Computed values

Crystal & Symmetry & System & Theory & Remark & Result \\
\hline
GaNb$_2$C MAX phase & P6$_3$/mmc, hexagonal & -0.5% [0001] uniaxial strain & r²SCAN+SOC & - & electronic density of states near the Fermi level (within about 0.2 eV) 0.425 states/eV per atom; energy relative to the unstrained structure 0.240 meV atom⁻¹; uniaxial normal stress (compression negative) -0.985 GPa \\
Ti2RhCu3Al2 & P3m1 & - & DFT-HSE06 & - & electronic density of states near the Fermi level (within about 0.2 eV) 0.464 states/eV per atom \\
Cu$_3$Ni$_2$ & P-3m1, trigonal & - & RPA@r²SCAN & - & formation enthalpy 0.29 eV atom⁻¹ \\
MnCrMo$_2$ & Fm-3m, cubic & - & DFT-HSE06 & - & electronic density of states near the Fermi level (within about 0.2 eV) 0.576 states/eV per atom; mean carrier speed at the Fermi energy 4.218 10⁵ m/s; isotropic Young's modulus in the Voigt–Reuss–Hill (VRH) scheme 354.6 GPa; elastic stiffness c11 482.0 GPa; elastic stiffness c12 187.4 GPa; elastic stiffness c44 130.7 GPa \\
ZnAg$_4$Sc$_5$ & P4/mmm, tetragonal & - & MACE-MPA-0 (machine-learned potential) & - & bulk modulus B$_0$ 70 GPa \\
PbBa$_2$GeO$_6$ & P4/mmm, tetragonal & - & SevenNet-l3i5 (machine-learned potential) & - & formation enthalpy -1.88 eV atom⁻¹ \\
Zn$_2$Mg$_2$PbSeTe$_4$ & Cm, monoclinic & fixed HgMg$_2$Zn$_2$SeTe$_4$ cell & DFT-PBEsol & - & calculated minimum direct band gap 0.827 eV \\
NbSr$_2$N$_3$ & C2/c, monoclinic & - & DFT-r2SCAN & doubtful & conduction-band effective mass 2.13 m₀ \\